rev-vdW-DF2 predicts that the band of the C-C stretch of CH3 bonded to C (mixed with the N-C stretch of CH3 bonded to N; the higher in wavenumber of 2 such; one mode per cell) at the reacting site before the step (O)2Hf(NEtMe)2* + H2O → (O)2Hf(NEtMe)(OH)* + HNEtMe (earlier: Hf(NEtMe)4 binds at O-H and loses NEtMe as HNEtMe, then the grafted group loses NEtMe as HNEtMe to another O-H) on amorphous SiO2 surface carrying 4.1 × 10¹⁴ OH/cm² (A_cell = 1.5 nm²) (remark: such values missed their lab check in r2SCAN+rVV10; one small patch, and a learned potential made the glass) has a vibrational frequency in the harmonic approximation of 1023 cm-1.